Task: estimate the r2SCAN+rVV10 result for bilayer FeGa2S4 (remark: this method failed a lab check: work of separation).
Answer: interlayer separation energy 0.263 J/m2

Q: What does r2SCAN+rVV10 give for trigonal Nd2O2S(0001) on top of cubic Ge(111)?
A: The work of interfacial separation is 0.689 J/m2, the shortest interatomic distance across the interface is 3.26 Å and the interface dipole potential is -0.304 eV.

Q: What does r2SCAN+rVV10 give for orthorhombic CrB(010) on top of tetragonal InGaP2(100) [zincblende (110)] (remark: this method failed a lab check: work of separation)?
A: The work of interfacial separation is 2.88 J/m2.

Task: estimate the r2SCAN+rVV10 result for cubic RhSi(110) on top of monoclinic Pt3Si(10-1).
Answer: work of interfacial separation 3.13 J/m2, shortest interatomic distance across the interface 2.31 Å and contact potential difference Φ(RhSi) − Φ(Pt3Si) -0.163 eV